Simulation summary

With PBEsol, we obtain for AlMn2LaMg [I-4m2] a density of 5.303 g/cm³, a mean distance to the nearest neighbour of 2.476 Å, a lattice constant a of 4.274 Å, a lattice constant c of 10.28 Å and a mean distance from the Mn site to its 5 nearest neighbours of 2.525 Å.
With MS2, we obtain for CuAu-I-type NiMn a net moment of 2.39 μB per atom.
Calculations on CuKCl2 [I-42d] with AM05+U yield a mean electronic relative permittivity of 3.097 and a long-wavelength refractive index (mean over directions) of 1.760.
Calculations on GaAuO2 [P6_3/mmc] with LDA yield a lowest optical phonon at the zone centre (negative if imaginary) of 39.67 cm⁻¹.
Calculations on Pd2SrSiAs [I4mm] with SevenNet-0 (machine-learned potential) yield a shear modulus (Hill average) of 27.45 GPa, a Young's modulus (Hill average) of 75.18 GPa, an elastic constant C11 of 140.3 GPa, an elastic constant C12 of 62.93 GPa, an elastic constant C13 of 81.87 GPa and an elastic constant C33 of 129.1 GPa.
With r2SCAN, we obtain for ordered Mg0.5Zn0.5O [P-4m2] ((001) biaxial strain, ε_∥ = -4.5%, ε_⊥ = 0) a mean distance to the nearest neighbour of 1.909 Å, a shortest distance from Zn to its first shell of neighbours of 1.922 Å and a longest distance from Zn to its first shell of neighbours of 1.926 Å.
With DD-RSH-CAM, we obtain for In2ScYN4 [Pmm2] (under uniaxial strain of -3% in the [001] direction, other dimensions fixed) a computed smallest direct gap of 2.969 eV.
Calculations on TiSiC2 [P3m1] with PET-OMat-S (machine-learned potential) yield a shear modulus (Hill average) of 80.84 GPa, a Young's modulus (Hill average) of 210.7 GPa, an elastic constant C11 of 326.9 GPa, an elastic constant C12 of 108.7 GPa, an elastic constant C13 of 126.6 GPa and an elastic constant C33 of 238.4 GPa.